Relaxed structures from a DFT study of the reaction Rh(EtCp)(chd)* → Rh(cyclo[CH2CHCHCHCHCH])(EtCp)* + H* on Rh(211) precovered with 7.9 O per nm²

They can include metastable forms and reference structures, such as a clean host or a free molecule. Learned potentials proposed many of the starting structures, and made any amorphous part.

A slab (O14Rh120), relaxed in rev-vdW-DF2 with the first 60 atoms held:
134
Lattice="13.4753 0 0 -2.6951 13.2031 0 0 0 27.5" pbc="T T F"
Rh 6.738 0 6
Rh -0.27 1.32 6
Rh 6.199 2.641 6
Rh -0.808 3.961 6
Rh 5.66 5.281 6
Rh -1.347 6.601 6
Rh 5.121 7.922 6
Rh -1.887 9.242 6
Rh 4.582 10.562 6
Rh -2.426 11.883 6
Rh 2.156 0.44 6.778
Rh 8.624 1.76 6.778
Rh 1.617 3.081 6.778
Rh 8.085 4.401 6.778
Rh 1.078 5.721 6.778
Rh 7.546 7.042 6.778
Rh 0.539 8.362 6.778
Rh 7.007 9.682 6.778
Rh 0 11.002 6.778
Rh 6.468 12.323 6.778
Rh 11.05 0.88 7.556
Rh 4.043 2.2 7.556
Rh 10.511 3.521 7.556
Rh 3.504 4.841 7.556
Rh 9.972 6.161 7.556
Rh 2.965 7.482 7.556
Rh 9.433 8.802 7.556
Rh 2.426 10.122 7.556
Rh 8.894 11.443 7.556
Rh 1.887 12.763 7.556
Rh 0 0 8.334
Rh 6.468 1.32 8.334
Rh -0.539 2.641 8.334
Rh 5.929 3.961 8.334
Rh -1.078 5.281 8.334
Rh 5.39 6.601 8.334
Rh -1.617 7.922 8.334
Rh 4.851 9.242 8.334
Rh -2.156 10.562 8.334
Rh 4.312 11.883 8.334
Rh 8.894 0.44 9.112
Rh 1.887 1.76 9.112
Rh 8.355 3.081 9.112
Rh 1.347 4.401 9.112
Rh 7.816 5.721 9.112
Rh 0.808 7.042 9.112
Rh 7.277 8.362 9.112
Rh 0.27 9.682 9.112
Rh 6.738 11.002 9.112
Rh -0.269 12.323 9.112
Rh 4.312 0.88 9.89
Rh 10.78 2.2 9.89
Rh 3.773 3.521 9.89
Rh 10.241 4.841 9.89
Rh 3.234 6.161 9.89
Rh 9.702 7.482 9.89
Rh 2.695 8.802 9.89
Rh 9.163 10.122 9.89
Rh 2.156 11.443 9.89
Rh 8.624 12.763 9.89
Rh 12.644 3.964 10.634
Rh 5.655 5.262 10.619
Rh -1.342 6.623 10.631
Rh 5.112 7.891 10.64
Rh 11.574 9.258 10.649
Rh 4.027 13.186 10.65
Rh 13.19 1.348 10.673
Rh 6.186 2.615 10.684
Rh 4.572 10.523 10.661
Rh 11.044 11.898 10.66
Rh 2.14 0.458 11.409
Rh 8.593 1.731 11.436
Rh 8.076 4.377 11.389
Rh 1.062 5.73 11.384
Rh 7.545 7.022 11.382
Rh 0.526 8.374 11.405
Rh 6.981 9.66 11.405
Rh -0.018 11.011 11.402
Rh 6.45 12.312 11.383
Rh 1.57 3.09 11.479
Rh 11.026 0.873 12.16
Rh 4.037 2.232 12.159
Rh 10.481 3.518 12.18
Rh 3.497 4.849 12.158
Rh 9.961 6.154 12.171
Rh 2.933 7.48 12.19
Rh 9.444 8.793 12.186
Rh 2.388 10.136 12.175
Rh 8.875 11.446 12.179
Rh 1.844 12.769 12.213
Rh 12.347 5.348 12.936
Rh 13.37 0.062 13.016
Rh 5.46 6.529 12.975
Rh 11.803 7.96 13.009
Rh 4.885 9.11 13.009
Rh 11.254 10.614 13.018
Rh 4.309 11.774 12.962
Rh 6.485 1.266 13.087
Rh 12.873 2.76 13.105
Rh 5.954 3.892 13.087
Rh 8.379 3.022 13.711
Rh 7.903 5.647 13.732
Rh 7.364 8.316 13.713
Rh 8.859 0.359 13.824
Rh 1.809 1.9 13.85
Rh 1.373 4.513 13.805
Rh 6.772 10.86 13.772
Rh 0.864 7.184 13.886
Rh 0.262 9.833 13.934
Rh -0.309 12.46 13.916
Rh 9.105 10.066 14.439
Rh 3.793 3.646 14.526
O 6.114 5.317 14.491
Rh 9.665 7.463 14.519
Rh 8.605 12.625 14.498
Rh 4.248 1.084 14.598
Rh 10.704 2.067 14.603
Rh 10.355 4.686 14.574
O -0.054 5.586 14.579
Rh 3.393 6.477 14.636
Rh 2.748 9.042 14.613
O 5.372 11.869 14.632
O 0.89 0.368 14.669
O -0.629 8.208 14.653
O -1.239 10.911 14.686
Rh 2.272 11.759 14.666
O 4.444 8.158 14.838
O 5.944 0.275 14.885
O 12.007 3.406 14.889
O 2.585 4.948 15.415
O 10.044 0.51 15.523
O 2.945 2.128 15.524
O 1.542 10.203 15.52
O 10.299 6.211 15.716
